Compound & Space group & Case & Functional & Result \\
\hline
Pd₄Ni₃Ga₇ & R3 & - & GGA-PBE & lattice constant a 11.42 Å; lattice constant c 5.259 Å \\
Th₂N₂Se & I4/mmm & - & r²SCAN & formation energy -2.17 eV/atom \\
GeSi₅ & P3m1 & at 4 GPa & HSE06@PBE & computed smallest direct gap 2.003 eV \\
HfMoN₂ & P-6 & - & MACE-MPA-0 (machine-learned potential) & bulk modulus 202 GPa \\